1. Co3NiSi8 in Fmmm: DFT (PBE) DOS near E_F (about ±0.4 eV) 0.272 states/eV per atom
2. ReRuB₄ in P-6m2, Cᵢ⁰, calculated in a cell of 24 atoms: revTPSS DOS near E_F (about ±0.4 eV) 0.234 states/eV per atom